Simulation summary

crystal; symmetry; case; method; remark; result; observed
rhombohedral Sb2Te3; R-3m, rhombohedral; -; HSE06; -; calculated E_gap 0.35 eV; band gap 0.3 eV (tetradymite, 298 K)
Ca2SbCl; P3m1, trigonal; -; PET-OMAD-S (machine-learned potential); -; "C44 3.82 GPa; ν (Hill average) 0.371; longitudinal wave velocity of the polycrystalline aggregate 3.709 km s⁻¹; polycrystalline transverse sound velocity 1.679 km s⁻¹; elastic Debye temperature θ_D 176.1 K"; -
monoclinic ZrO2; -; (010) surface, 5.2-Å-thick slab; vdW-DF-cx; -; ionisation energy 3.71 eV; -
Ge2Si3; Imm2, orthorhombic; Sb_{Ge} (site 2 of 4), 1/12 substitution; r2SCAN; -; "cell parameter a 3.922 Å; b-axis length 3.927 Å; lattice parameter c 27.73 Å; average distance from the dopant site to its 4 nearest neighbors 2.596 Å; volumetric strain based on volume per atom 1.354 %"; -
Al2RuNb; I-4m2, tetragonal; (100) surface, 7.9-Å-thick slab; rSCAN; -; electronic density of states near the Fermi level (within about 0.2 eV) 0.366 states/eV per atom; -
Al2B4P3N3; C2, monoclinic; -; r²SCAN+rVV10; doubtful: it includes the strain energy of another functional's geometry; AlB2N3–AlB2P3 mixing energy (I-4m2 endmembers as reference) 467.9 meV atom⁻¹; -
Al2CTe; R3m, rhombohedral; (11-20) surface, 3.6-Å-thick slab; WC; -; electron affinity (EA) 3.50 eV; -
PbSi3C4; P3m1, trigonal; Ta_{Pb}, 1/4 substitution; PBE; -; substitution energy -3.76 eV; -